Calculated properties

At the LAK on r2SCAN geometries level, an O atom (bonded to 5 In at 2.17 to 2.56 Å) in a-In–Ga–Zn–O with cation ratio In:Ga:Zn = 10:1:1 (pristine, quenched model 5) (remark: such values missed their lab check; a learned potential made the glass) shows a ¹⁷O quadrupole coupling constant (C_Q) of 2.49 MHz.
At the optB88-vdW//rev-vdW-DF2 level, CH3CH(CH3)OH* → CH3C(CH3)OH* + H* on Ir(111) already carrying 7.8 × 10¹⁴ CO/cm² (slab cell with a surface area of 1.03 nm²) (remark: the same calculation in rev-vdW-DF2 missed its lab check on clean surfaces' barriers; the barrier may be too high, as the path starts above the reactants' lowest state; the layer rearranges into a higher form than its reference, and a lower one may exist; the barrier may be too low, as DFT didn't follow the whole path; any barrier to entering the layer is left out) shows an E_a,app (from the gas-phase reactant) of 0.12 eV.
At the HSE level, N-on-O substitutional defect near the amorphous Al2O3/amorphous InGaZnO4 heterointerface (depth in a-InGaZnO4 = 2.5 Å, relative to interface 1) (remark: one site in one model; a metastable level; the glass itself may hold the carrier; this method missed its lab check) shows an E_t − E_v (0/-1), a-InGaZnO4 of 1.67 eV.
According to LAK ΔSCF on r2SCAN geometries, the O atom (of those within 4 Å) whose 1s level changes most at an O vacancy holding one H (charge +1) in a-In–Ga–Zn–O with cation ratio In:Ga:Zn = 1:3:6 (remark: not checked against measurements; a learned potential made the glass; without the cell's charged background, about 0.2 eV higher per unit of positive charge; some sites include a lasting rearrangement of the glass) has an avg. ΔBE(O 1s) (24 sites, vs. mean O BE of the defect-free film) of 0.24 eV, an O 1s core-level binding energy shift relative to the O average in the defect-free film (minimum over 24 sites) of -0.55 eV, an E_b(O 1s, highest of 24 sites) − E_b(O 1s, defect-free film mean) of 0.96 eV, a chemical shift of the O 1s binding energy with respect to its average in the defect-free film, averaged over the 4 O atoms bound to 2 Ga and 1 Zn of 0.43 eV, a chemical shift of the O 1s binding energy with respect to its average in the defect-free film, averaged over the 5 O atoms bound to 1 Ga and 2 Zn of 0.02 eV and a chemical shift of the O 1s binding energy with respect to its average in the defect-free film, averaged over the 8 O atoms bound to 1 Ga and 3 Zn of 0.34 eV.
According to RPBE on r2SCAN geometries, Zn on Al's site in IrAl in Pm-3m (remark: not checked against measurements) has a dissolution energy of Zn with elemental bulk Zn and Al as reference states of 0.90 eV.
According to PBEsol ΔSCF on r2SCAN+rVV10 geometries, a surface Al atom (bonded to F and 3 N; 1.7 Å below the adsorbate-free surface's top heavy atom; one of 2 alike) beside intact adsorbed SiCl4 on AlN(0001) with 3/4 ML of F (1 ML = one per top-layer Al atom) (surface coverage 1.00 nm⁻²) (remark: its lab check passed, but had no case like this; the slab has an unscreened polarization field; the slab's own field lowers the top's lines by roughly 0.55 eV against the substrate's; at best metastable, as a reacted form is lower; a bond of the surface opens) has an Al 2p3/2 binding energy shift relative to the substrate peak of -0.48 eV.
According to DD-PBE0 on HSE06 geometries, the aluminum–tantalum complex (Al_Hf–Ta_Hf) in monoclinic HfO2 in P21/c (charge -1, spin 1/2, about C1 symmetry, nucleus: Ta with 7 O at 2.02 to 2.23 Å, part of the defect and with the most spin) (remark: transition-metal guests' couplings missed their lab check; the orbital term is left out, and may be large; the isotropic part lacks core polarization) has a tantalum-181 axial hyperfine constant (A∥ − a)/2 of 77.4 MHz.
At the HSE06 on r2SCAN geometries level, BP (space group F-43m) doped with 6.7×10²⁰ cm⁻³ Ge occupying 1.56% of the B sublattice (periodic charge-neutral doping, pristine r2SCAN lattice constants, SOC not included) (remark: not checked against measurements) shows an E_F − E_C (undoped host with the same number of electrons in jellium) of 0.201 eV.
At the DD-RSH-CAM level, substitutional niobium on the indium site (Nb_In) in cubic ordered In0.25Al0.75P in P-43m (ordered phase of the alloy) shows a nearest-neighbor Nb-P distance (charge state -1) of 2.47 Å and an off-center distance of the Nb dopant, charge state -1 of 0.06 Å.
According to LDA on r2SCAN+rVV10 geometries, a wurtzite AlN(0001) film sandwiched between two Pt(111) electrodes under short-circuit boundary conditions (8 cation planes thick, fcc Pt strained to fit the film, abrupt single-domain model, with 1/3 N added for each outermost cation at its top interface, polarized away from the top interface) (remark: the same calculation in HSE06 missed its lab check; an electrode reconstructed) has a conduction-band offset from the electrode Fermi level (P away from the interface) of 2.25 eV, an n-type Schottky barrier with polarisation pointing towards the interface of 3.09 eV, a Φ_p (P pointing away from the interface) of 2.10 eV and a Φ_p (P pointing toward the interface) of 1.27 eV.
According to rev-vdW-DF2, the reaction CH4* → CH3* + H* on Si-terminated tetragonal MoSi2(112) precovered with 6.5 CH3 per nm² (slab cell with a surface area of 1.24 nm²) (remark: not checked against measurements; the surface itself rearranges; the layer rearranges into a higher form than its reference, and a lower one may exist; an adsorbed state may be short-lived; the layer has a lower arrangement that the search missed; may include a further rebuilding of the surface) has a ΔE_rxn (species adsorbed separately) of 0.79 eV.
According to r2SCAN+rVV10, the band of the antisymmetric C-H stretch of CH3 bonded to N (mixed with the C-H stretch of CH3 bonded to Si and W; 2 modes per cell) at the reacting site after the step SiMe3(NMe2) → SiMe3* + NMe2* on clean W(110) surface (1.1 nm² per periodic cell) (remark: such values missed their lab check in r2SCAN+rVV10; the product may have lower forms) has a harmonic vibrational frequency of the band's lowest mode of 3020 cm^-1 and a maximum harmonic wavenumber among the band's modes of 3025 cm^-1.